Compound	Symmetry	System	Functional	Remark	Result
Ba(PF6)F	#2	O_F center, site 2i at 0.4 0.69 0.25	r2SCAN with HSE06 band edges	-	charge-state transition level (1+/0) referenced to the VBM 1.38 eV; charge-state transition level (1+/0) under the CBM 7.31 eV; charge-state transition level (0/1−) referenced to the VBM 3.00 eV; charge-state transition level (0/1−) under the CBM 5.69 eV
tetragonal GeO2	-	C_O center	r2SCAN with HSE06 band edges	further charges may be stable	charge-state transition level (0/1−) referenced to the VBM 2.15 eV; charge-state transition level (0/1−) under the CBM 1.58 eV
baddeleyite-type HfO2	-	nearest-neighbor C_O–W_Hf pair	PBE0	the host may rearrange around C_O–W_Hf(+4); C_O–W_Hf can rearrange into a lower defect	charge-state transition level (4+/2+) referenced to the VBM 2.60 eV
ZnInGaO4 (zinc indium gallium oxide)	#160	Li_i center	hybrid DFT (HSE06)	-	charge-state transition level (1+/0) referenced to the VBM 3.01 eV; charge-state transition level (1+/0) under the CBM 0.03 eV
ZrO2	Pca21	Si on Zr's site	DD-RSH-CAM	further charges may be stable	charge-state transition level (1−/2−) referenced to the VBM 5.52 eV; charge-state transition level (1−/2−) under the CBM 0.93 eV
monoclinic Sr2ZnWO6	-	N_O center, site 4e at 0.27 0.72 0.03	DD-RSH-CAM	The perfect crystal gains by a distortion that a defect or a carrier set off in another calculation, so it is probably unstable at 0 K, and these numbers are for the undistorted form	charge-state transition level (3+/2+) referenced to the VBM 1.96 eV; charge-state transition level (3+/2+) under the CBM 3.89 eV
Si-I	-	nearest-neighbor Au_Si–B_Si pair	DFT (r2SCAN)	-	charge-state transition level (1+/0) referenced to the VBM 0.14 eV; charge-state transition level (0/1−) referenced to the VBM 0.41 eV; charge-state transition level (1−/2−) referenced to the VBM 0.90 eV
Zr(PO4)F	#15	N_O center, site 8f at 0.16 0.01 0.41	hybrid DFT (HSE06)	-	charge-state transition level (1+/0) referenced to the VBM 1.85 eV; charge-state transition level (1+/0) under the CBM 4.29 eV; charge-state transition level (0/1−) referenced to the VBM 2.82 eV; charge-state transition level (0/1−) under the CBM 3.31 eV
ordered CaGe0.5Si0.5N2	#82	Li_Ca center, site 2a at 0 0 0	r2SCAN with HSE06 band edges	further charges may be stable	charge-state transition level (0/1−) referenced to the VBM 0.57 eV; charge-state transition level (0/1−) under the CBM 4.44 eV
ordered W0.5Mo0.5S2	#35	S_W center	DD-RSH-CAM	-	charge-state transition level (0/1−) referenced to the VBM 0.74 eV; charge-state transition level (0/1−) under the CBM 0.83 eV; charge-state transition level (1−/2−) referenced to the VBM 1.42 eV; charge-state transition level (1−/2−) under the CBM 0.15 eV
Re6Se7I4	R3c	Te on I's site, site 6a at 0 0 0.14	r2SCAN+rVV10 with HSE06 band edges	further charges may be stable	charge-state transition level (0/1−) referenced to the VBM 0.73 eV; charge-state transition level (0/1−) under the CBM 1.76 eV
Y3AlO6 (yttrium aluminum oxide)	#36	Al_Y center, site 8b at 0.19 0.39 0.04	hybrid DFT (HSE06)	-	charge-state transition level (2+/0) referenced to the VBM 1.05 eV; charge-state transition level (2+/0) under the CBM 5.02 eV; charge-state transition level (0/2−) referenced to the VBM 5.36 eV; charge-state transition level (0/2−) under the CBM 0.71 eV